{"formula": "clean Ru(0001)", "case": "surface Ru atom (bonded to 2 H and 9 Ru; level with the adsorbate-free surface's top heavy atom) beside the adsorbed product of the step SiH2Cl* → SiH2* + Cl* (earlier: SiH2Cl2 dissociates at its bond to Cl), coverage = 0.99/nm2", "xc": "RPBE ΔSCF on r²SCAN+rVV10 geometries", "remark": "its lab check passed, but had no case like this; two H had left the Si atom beforehand, which the equation doesn't show; the product may have lower forms", "Ru 3d5/2 binding energy (referenced to the Fermi level, calibrated to one measured line) [eV]": 279.76, "ΔBE(Ru 3d5/2) vs. the substrate peak [eV]": -0.23}